wolframite-type indium orthotantalate, -0.5% biaxial strain in the (001) plane by r2SCAN meta-GGA -> lowest zone-center optical phonon frequency (negative if imaginary) 108.9 cm-1
CuAlTe2 (copper aluminum telluride) (R-3m) by GGA-PBEsol -> lowest zone-center optical phonon frequency (negative if imaginary) 57.54 cm-1, ab-plane electron-phonon resistivity at room temperature 47.90 micro-ohm cm, phonon-limited resistivity along the c axis at room temperature 40.28 micro-ohm cm, electron-phonon mass enhancement parameter λ 0.880, conduction-electron mean free path at room temperature 3.323 nm
Sc8S5O7 (C2) by GGA-PBEsol -> lowest zone-center optical phonon frequency (negative if imaginary) -30.72 cm-1
Sr4GeTeI2 (P2/m), -3% uniaxial strain along [100] by GGA-PBEsol -> lowest zone-center optical phonon frequency (negative if imaginary) 40.95 cm-1
BaLaSc2O6 (Fm-3m) by GGA-PBEsol -> lowest zone-center optical phonon frequency (negative if imaginary) -218.4 cm-1
Pt4AgTiCu4 (Pmmm), -1.5% biaxial strain in the (100) plane by EAM (force field) (remark: doubtful: it relaxed to a cell whose proportions differ from the given one's by over 8%) -> lowest zone-center optical phonon frequency (negative if imaginary) 36.34 cm-1
CaBiS3 (C2/m), on the lattice of CaBiSe3 by GGA-PBEsol -> lowest zone-center optical phonon frequency (negative if imaginary) -54.73 cm-1
MgZn5S3Se3 (P3m1), +2.4% biaxial strain in the (0001) plane, other dimensions held by GGA-PBEsol -> lowest zone-center optical phonon frequency (negative if imaginary) 32.50 cm-1, mean electronic dielectric constant ε_∞ 6.296, isotropically averaged refractive index n(λ → ∞) 2.509, birefringence (n_e − n_o) -0.042
ZnGa2SiN4 (I-42m) by r²SCAN+D3(BJ) -> lowest zone-center optical phonon frequency (negative if imaginary) 188.3 cm-1, mean electronic dielectric constant ε_∞ 5.094, isotropically averaged refractive index n(λ → ∞) 2.257, birefringence (n_e − n_o) -0.013
Sc2SiGe (Amm2), +3.38% shear strain between [010] and [001] by HSE06 hybrid DFT -> lowest zone-center optical phonon frequency (negative if imaginary) 151.8 cm-1
Hf3PtSe8 (P-3m1), +1.6% biaxial strain in the (0001) plane, other dimensions held by HSE06+D3(BJ) -> lowest zone-center optical phonon frequency (negative if imaginary) 18.65 cm-1
SrCd5 (P6/mmm) by r2SCAN meta-GGA -> lowest zone-center optical phonon frequency (negative if imaginary) 38.44 cm-1
Zr4Sc2C3 (C2/m) by PET-MAD-S 1.6 (machine-learned potential) -> lowest zone-center optical phonon frequency (negative if imaginary) 151.5 cm-1
Pt2B (Pnnm) by HISS -> lowest zone-center optical phonon frequency (negative if imaginary) 75.76 cm-1
MgAg2SnS4 (P-42m) by r2SCAN meta-GGA -> lowest zone-center optical phonon frequency (negative if imaginary) 30.18 cm-1
BiSbSeTe2 (P2/m), +0.75% uniaxial strain along [010] by PET-OMAD-S+D3(BJ) (machine-learned potential) -> lowest zone-center optical phonon frequency (negative if imaginary) 48.05 cm-1